DFT results

Within r2SCAN+rVV10, polar orthorhombic (Pca21) HfO2 with S on 3.12% of the anion sites (stress-free, Hf32O62S2 cell) is found to have an effective number of nearest neighbors of Hf of 6.7, an average bond length lav of Hf of 2.140 Å, an effective number of nearest neighbors of O of 3.4, an average bond length lav of O of 2.135 Å, an effective number of nearest neighbors of S of 3.3 and an average bond length lav of S of 2.459 Å.
Within r2SCAN+rVV10, Hf₀.₅Zr₀.₅O₂ in the antipolar orthorhombic Pbca structure with a non-compensated O vacancy content of 1.56% (per O site) (epitaxial constraint: polar phase (001), biaxial strain 0%, orientation of lowest energy for this phase, 1 SQS, Hf₁₆Zr₁₆O₆₃) is found to have an effective number of nearest neighbors of Hf of 6.9, an average bond length lav of Hf of 2.135 Å, an effective number of nearest neighbors of Zr of 6.6, an average bond length lav of Zr of 2.144 Å, an effective number of nearest neighbors of O of 3.4 and an average bond length lav of O of 2.138 Å.
Within r2SCAN+rVV10, O-deficient t-Hf₀.₅Zr₀.₅O₂ (P42/nmc) with 3.12% of O sites vacant and uncompensated (epitaxial constraint: polar phase (001), biaxial strain -2%, orientation of lowest energy for this phase, 1 SQS, Hf₁₆Zr₁₆O₆₂) is found to have an effective number of nearest neighbors of Hf of 6.5, an average bond length lav of Hf of 2.130 Å, an effective number of nearest neighbors of Zr of 6.4, an average bond length lav of Zr of 2.152 Å, an effective number of nearest neighbors of O of 3.3 and an average bond length lav of O of 2.140 Å.